Simulation summary

Within DFT-PBE, hexagonal TiNbW2S4Se4 [P-6m2] is found to have an average DOS within approximately ±0.4 eV of the Fermi level of 0.444 states/eV per atom.